Within DFT (r2SCAN), Mo2NbHf (P4/mmm) is found to have a R at λ = 450 nm of 49 %, a R at λ = 550 nm of 51 %, a R at λ = 633 nm of 56 % and a R at λ = 650 nm of 59 %.

Within DFT (r2SCAN), NiTmC2 (Amm2) is found to have a R at λ = 450 nm of 32 %, a R at λ = 550 nm of 41 %, a R at λ = 633 nm of 44 % and a R at λ = 650 nm of 45 %.

Within DFT (r2SCAN), GaMg3 (Pm-3m) is found to have a R at λ = 450 nm of 80 %, a R at λ = 550 nm of 80 %, a R at λ = 633 nm of 83 % and a R at λ = 650 nm of 82 %.

Ga3IrMg (P21/m) was studied in DFT (r2SCAN), where its R at λ = 450 nm equals 55 %, its R at λ = 550 nm equals 57 %, its R at λ = 633 nm equals 59 % and its R at λ = 650 nm equals 59 %.

Within DFT (r2SCAN), In3Pt2 (P-3m1) is found to have a R at λ = 450 nm of 55 %, a R at λ = 550 nm of 57 %, a R at λ = 633 nm of 55 % and a R at λ = 650 nm of 53 %.

Within DFT (r2SCAN), Ir3RuSc4 (I4/mmm) is found to have a R at λ = 450 nm of 35 %, a R at λ = 550 nm of 48 %, a R at λ = 633 nm of 62 % and a R at λ = 650 nm of 64 %.

CdMg3Ba2 (P63/mmc) was studied in DFT (r2SCAN), where its R at λ = 450 nm equals 58 %, its R at λ = 550 nm equals 59 %, its R at λ = 633 nm equals 67 % and its R at λ = 650 nm equals 68 %.

Within DFT (r2SCAN), Y2ZrIr3 (P63/mmc) is found to have a R at λ = 450 nm of 49 %, a R at λ = 550 nm of 53 %, a R at λ = 633 nm of 57 % and a R at λ = 650 nm of 58 %.

Pd5CaP2 (Immm) was studied in DFT (r2SCAN), where its R at λ = 450 nm equals 43 %, its R at λ = 550 nm equals 48 %, its R at λ = 633 nm equals 49 % and its R at λ = 650 nm equals 50 %.

Mg3NiPt2 (Cmmm) was studied in DFT (r2SCAN), where its R at λ = 450 nm equals 61 %, its R at λ = 550 nm equals 62 %, its R at λ = 633 nm equals 63 % and its R at λ = 650 nm equals 64 %.

Within DFT (r2SCAN), Ni2BaSbAs (P4/nmm) is found to have a R at λ = 450 nm of 31 %, a R at λ = 550 nm of 32 %, a R at λ = 633 nm of 45 % and a R at λ = 650 nm of 47 %.

AuAs3 (Pmm2) was studied in DFT (r2SCAN), where its R at λ = 450 nm equals 70 %, its R at λ = 550 nm equals 67 %, its R at λ = 633 nm equals 63 % and its R at λ = 650 nm equals 63 %.

Ta5Ti5P6 (Amm2) was studied in DFT (r2SCAN), where its R at λ = 450 nm equals 52 %, its R at λ = 550 nm equals 55 %, its R at λ = 633 nm equals 58 % and its R at λ = 650 nm equals 58 %.

GaAuCuTi (F-43m) was studied in DFT (r2SCAN), where its R at λ = 450 nm equals 39 %, its R at λ = 550 nm equals 43 %, its R at λ = 633 nm equals 49 % and its R at λ = 650 nm equals 50 %.

Within DFT (r2SCAN), SnPdRh2Sc4 (R-3m) is found to have a R at λ = 450 nm of 37 %, a R at λ = 550 nm of 31 %, a R at λ = 633 nm of 39 % and a R at λ = 650 nm of 43 %.

Within DFT (r2SCAN), RhScSb (F-43m) is found to have a R at λ = 450 nm of 48 %, a R at λ = 550 nm of 38 %, a R at λ = 633 nm of 32 % and a R at λ = 650 nm of 30 %.